We ran r²SCAN+rVV10 on the hexagonal AlCoHf(10-10) surface in P-62m (5.9 Å thin film) and found that its work function is 3.7 eV. When the tetragonal Ge₂Pt₂Sm(100) surface in P4/nmm (4.3 Å thin film) is calculated with PBEsol, the net magnetic moment is 1.2 μB/atom. We ran r2SCAN on the (100) surface of Ir2Rh in I4/mmm (4.0 Å film) (remark: doubtful) and found that its density of states within about 0.2 eV of the Fermi level is 1.756 states/eV per atom. We ran HSE06 on the neutral Np vacancy (VNp) in cubic NpS in Pm-3m (calculated in a cell of 32 atoms) and found that its net spin moment of the cell is 69.07 μB and its largest spin moment on one atom is 3.877 μB. When rhombohedral Cl₆NaTc in R-3m is calculated with r2SCAN, the density is 2.308 g/cm³, the mean distance to the nearest neighbour is 2.377 Å and the mean distance from Na to its 12 nearest neighbours is 3.488 Å. When hexagonal C₃STi₄ in P6₃/mmc is calculated with TM, the density of states within about 0.4 eV of the Fermi level is 0.278 states/eV per atom. When a neutral In vacancy in Pd5CuIn2 in Pbam (32-atom cell) is calculated with r²SCAN+SOC, the density of states within about 0.4 eV of the Fermi level is 0.478 states/eV per atom. We ran PBEsol on monoclinic Ag₆Ni₃Sb₂ in C2/m and found that its volume is 16 Å³/atom. When Li4HfTi3Rh4Pb4 in P-43m is calculated with PBEsol, the mean electron effective mass is 1.05 m_e. When N substituting for C (site 4 of 8) in TiSi7C8 in P3m1 (12.5% N) is calculated with r2SCAN (remark: doubtful), the net spin moment of the cell is 0.116 μB and the largest spin moment on one atom is 0.116 μB. We ran MS1 on monoclinic AlGa₂Sb₃ in Cm and found that its computed widest gap near the Fermi level is 0.625 eV and its computed gap between filled and empty levels is 0.625 eV. We ran r2SCAN on monoclinic Nb₉Zr₂ in C2/m and found that its density of states within about 0.4 eV of the Fermi level is 1.285 states/eV per atom. When a Na atom occupying an Al lattice site (NaAl) in purple gold (Al₂Au) (sublattice concentration 1/32) is calculated with TASK (remark: doubtful), the density of states within about 0.4 eV of the Fermi level is 0.309 states/eV per atom. We ran PBEsol on a Ti atom occupying a Sc lattice site (TiSc) in hexagonal BiSbSc₂ in P6₃/mmc (sublattice concentration 1/16) and found that its density of states within about 0.4 eV of the Fermi level is 0.390 states/eV per atom. We ran PET-OMAD-S+D3(BJ) (machine-learned potential) on orthorhombic Al₂As₂In₆PSb₅ in Imm2 and found that its shear modulus (Hill average) is 21.75 GPa, its Young's modulus (Hill average) is 57.37 GPa, its highest zone-centre vibration of the computed cell is 365.2 cm⁻¹, its energy of mixing from In3AlP3As and In3AlSb3As in the Amm2 structure is 13.17 meV/atom, its Poisson's ratio (Hill average) is 0.319 and its Vickers hardness (empirical estimate) is 3.284 GPa. When tetragonal Fe₁₃Ge₂Sn in P4/mmm is calculated with r2SCAN, the net magnetic moment is 2.1 μB/atom. We ran PBEsol on the neutral Au vacancy (VAu) (next to 1 Au, 4 Cu, 4 Sb and 1 Sn) in tetragonal Au₂Cu₂SbSn in I4mm (30 atoms per supercell, pure elements as reference) and found that its formation energy is 0.7 eV. When rhombohedral As₂In₇P₂Sb₃ in R3m is calculated with r²SCAN+SOC, the formation energy is -0.3 eV/atom. When the neutral Sc vacancy (VSc) in hexagonal B₄Rh₃Sc in P6₃/m (calculated in a cell of 32 atoms) is calculated with HSEsol, the density of states within about 0.4 eV of the Fermi level is 0.205 states/eV per atom. When the neutral Al vacancy (VAl) (next to 1 N) in hexagonal Al₃NP₂ in P6₃mc (calculated in a cell of 48 atoms) is calculated with r2SCAN (remark: doubtful: the result may have an error that comes from the set-up or the analysis), the mean outward shift of the defect site's first shell of neighbours is 0.198 Å. When the trigonal Al₂GaN₃(10-10) surface in P31m (14.1 Å thin film) is calculated with r2SCAN, the surface energy is 2.3 J/m2. We ran r²SCAN+SOC on orthorhombic Ag₅In₃ in Amm2 (remark: doubtful: it includes the strain energy of another functional's geometry) and found that its energy of mixing from Ag and In in the P63/mmc structure is -44.91 meV/atom. We ran r2SCAN on the neutral Bi vacancy (VBi) in orthorhombic AuBiCs₂ in Cmcm (calculated in a cell of 32 atoms) (remark: doubtful) and found that its net spin moment of the cell is 0.999 μB. We ran r2SCAN on trigonal Al₄Ca₃Sn₂ in P31m and found that its lattice constant a is 7.304 Å and its lattice constant c is 4.631 Å.